First-principles data

1. β-gallium oxide, Hg-on-Ga substitution, 6-coordinate Ga site, mean Ga–O bond length 2.00 Å, spin-only moments 1 μB (charge 0) and 0 μB (charge -1): r2SCAN + one-dimensional multiphonon theory with HSE06 coupling (remark: depends on where the coupling is taken; such values missed their lab check badly, and real capture can be far faster) electron capture cross section by direct multiphonon emission at 300 K for the defect in charge state 0 2.7e-18 cm²